First-principles data

Compound & Space group & Case & Theory & Result \\
\hline
BMg$_2$N$_3$Zn & P6$_3$/mmc & under biaxial strain of -2.25% in the (0001) plane & PET-OMat-S (machine-learned potential) & mean atomic volume 12 Å³ per atom \\
CaRhSe3 & Cmcm & +1% biaxial strain in the (001) plane & r2SCAN meta-GGA & mean density of states in a window of roughly ±0.2 eV centred on E$_F$ 0.541 states/eV per atom; strain energy E$_s$ 1.443 meV/atom; ⟨σ$_∥$⟩ (tension positive) 1.061 GPa \\